Simulation summary

At the PET-OMat-S (machine-learned potential) level, MnCoPt2Ni4 in Pmm2, no. 25 shows a shear modulus (VRH average) of 88.35 GPa, a modulus of elasticity (Hill average) of 227.7 GPa, a Poisson's ratio from the Hill-averaged bulk and shear moduli of 0.289, a vL (polycrystal) of 4.911 km/s, an isotropic aggregate VS of 2.677 km/s and a θD from elastic constants of 383.7 K.
At the PET-OMat-S (machine-learned potential) level, Ir2PtNi in P3m1, no. 156 shows a shear modulus (VRH average) of 91.55 GPa, a modulus of elasticity (Hill average) of 246.6 GPa, an elastic stiffness constant C11 of 454.7 GPa, an elastic stiffness constant C12 of 197.3 GPa, an elastic stiffness constant C13 of 179.3 GPa and an elastic stiffness constant C33 of 400.6 GPa.
According to EAM (force field), Co3PdNi3 in R3, no. 146 has a shear modulus (VRH average) of 60.87 GPa, a modulus of elasticity (Hill average) of 163.2 GPa, an elastic stiffness constant C11 of 276.9 GPa, an elastic stiffness constant C12 of 129.7 GPa, an elastic stiffness constant C13 of 107.2 GPa and an elastic stiffness constant C33 of 295.7 GPa.
According to MACE-MPA-0 (machine-learned potential), Mg2Pd in P6222, no. 180 has a shear modulus (VRH average) of 24.66 GPa, a modulus of elasticity (Hill average) of 65.64 GPa, an elastic stiffness constant C11 of 106.3 GPa, an elastic stiffness constant C12 of 46.75 GPa, an elastic stiffness constant C13 of 38.76 GPa and an elastic stiffness constant C33 of 120.6 GPa.